DFT results

The Te_Si–V_Si center in Si-I (charge -1, spin 1/2, about Cs symmetry, nucleus: Si with 3 Si at 2.35 to 2.36 Å and 1 Te at 2.62 Å, 4.52 Å from the atom with the most spin, mean of 2 alike) was studied in r2SCAN on HSE06 geometries (remark: the isotropic part lacks core polarization), where its isotropic part of the ²⁹Si hyperfine tensor equals -15.0 MHz and its ²⁹Si dipolar hyperfine coupling T (A∥ = a_iso + 2T) equals -3.68 MHz.